(-111)-oriented monoclinic ZrO2 after surface hydroxylation (4.5 × 10¹⁴ OH/cm² in bridging sites), surface Zr atom (bonded to 6 O; 1.8 Å below the adsorbate-free surface's top heavy atom) beside reacted HfCp(NMe2)3 (turned into C11H24HfN3 (with H from the slab, on O)), coverage 0.75 per nm²
functional: HSE06 ΔSCF on r²SCAN+rVV10 geometries
remark: its lab check passed, but had no case like this; other products may be lower; less sure, as electrons probably drifted into a level that the hole pulls down; less sure for a transition metal in a compound
zirconium 3d5/2 core-electron binding energy shift (ΔCEBE) from the same level in the substrate: 0.06 eV